First-principles data

## aqueous-phase Si–O bond cleavage by H2O in the SiF₃-OGe(OH)₃ model cluster for the oxide of SiGe, 3 further explicit waters, in pure water, associative path
PBE0-D3(BJ)/SMD//B3LYP-D4 results
remark: this method missed its lab check
ΔG(INT3, adduct) vs. separated reactants at 25 °C: 16.6 kJ mol⁻¹
ΔG(isolated reactants → Si–O cleavage TS4) at 25 °C: 27.6 kJ mol⁻¹
Gibbs free energy change from the separated reactants to the product complex at 25 °C: 8.4 kJ mol⁻¹

## aqueous cleavage of the Si-N bond of Si(OH)3-NHSiH3 (a cluster model of silicon nitride) by HO2⁻ (keeping its O-O bond), 3 further explicit waters, etchant at 1 mol/L, associative path
ωB97M-V/C-PCM//B3LYP-D4 results
remark: this method missed its lab check
ΔG(INT3, adduct) vs. separated reactants at 25 °C: 18.4 kJ mol⁻¹
Gibbs free energy change from the separated reactants to the product complex at 25 °C: -28.6 kJ mol⁻¹

## the aqueous cleavage of the Al-O bond of Al(OH)2(H2O)-OSi(OH)3 (a cluster model of a silicate of Al) by HF2⁻, 3 further explicit waters, etchant at 1 mol/L, a path on which the metal first binds the new group
LC-ωPBE-D3(BJ)/SMD//B3LYP-D4 results
remark: this method missed its lab check; includes the metal's uptake of water; the metal may hold too few waters; forms with a further bridge, which can be much lower, were left out
ΔG(separated reactants → Int3, 25 °C) with the bond unbroken and a new metal-bound group other than H₂O: -36.5 kJ mol⁻¹
Gibbs free energy change from the separated reactants to the product complex at 25 °C: -55.5 kJ mol⁻¹

## aqueous GeCl₂(OH)-OGeH₃ + F⁻ reaction (Ge–O cleavage, GeO₂ cluster model), 3 further explicit waters, etchant at 1 mol/L, associative path
r2SCAN-D4/SMD//B3LYP-D4 results
remark: this method missed its lab check
ΔG(INT3, adduct) vs. separated reactants at 25 °C: -5.1 kJ mol⁻¹
ΔG(isolated reactants → Ge–O cleavage TS4) at 25 °C: 8.7 kJ mol⁻¹
Gibbs free energy change from the separated reactants to the product complex at 25 °C: -10.7 kJ mol⁻¹